formula	symmetry	system	method	remark	result
ordered Ta0.5Nb0.5S2(001) surface	Pm	-	optB86b-vdW	-	γ_surf 0.22 J m-2
CaBiO3	R3	-	HSE	-	calculated band gap Eg 2.80 eV
Fe8Ir(10-10) surface	R-3	slab: large	r²SCAN	-	r2SCAN-calculated oxygen adsorption energy ΔE_O -1.123 eV
Mn11Pd21	P4/mmm	-	GGA-PBEsol	-	shear elastic modulus 76 GPa; modulus of elasticity 199 GPa
BiIn3Te3(40-1) surface	Cm	-	r²SCAN+rVV10	perhaps lowered by a distortion	γ_surf 0.43 J m-2
antifluorite rubidium monoxide	-	-	HSE	-	calculated band gap Eg 2.69 eV
Sc4ZnGa12	Im-3m	-	r²SCAN	-	volume per atom 17.3 A^3/atom
Bi6MoO12	R-3	(14-50) surface	r²SCAN	-	IP 4.79 eV
Ba3Cu4Sb4	C2/m	-	r²SCAN	-	B0 51 GPa
LaPd2Te2	Pnma	-	r²SCAN+rVV10	-	shear elastic modulus 23 GPa; modulus of elasticity 63 GPa
rosiaite-type strontium metaantimonate	-	-	G₀W₀@r²SCAN	-	calculated direct–fundamental quasiparticle gap difference (G₀W₀, electron–hole interaction neglected) 0.27 eV
BaCu2In5(103) surface	Immm	-	r²SCAN	-	non-dissociative CO2 adsorption energy with the r2SCAN functional -0.28 eV
TaV15P64	C2	-	r²SCAN	-	volume per atom 16.6 A^3/atom
HfNiSi2	P4/nmm	-	r²SCAN	-	D_calc 8.25 g cm⁻³; energy relative to competing phases 89 meV/atom; cohesive energy per atom 5.71 eV/atom; DOS(EF) 0.52 per eV per atom
Y3GaO	Pnma	-	r²SCAN	-	D_calc 5.51 g cm⁻³; energy relative to competing phases 63 meV/atom; cohesive energy per atom 5.16 eV/atom; DOS(EF) 0.44 per eV per atom
MoSb2Se	P21/c	-	r²SCAN	-	elongation of the crystal's equilibrium form 1.26; Wulff shape flatness 1.74; percentage of total facet area from the dominant form in the equilibrium morphology 35 %; mean surface energy of the equilibrium morphology 0.529 J m-2; formation energy at a particle size of 5 nm -0.190 eV/atom; equilibrium crystal shape (ECS) sphericity Ψ 0.81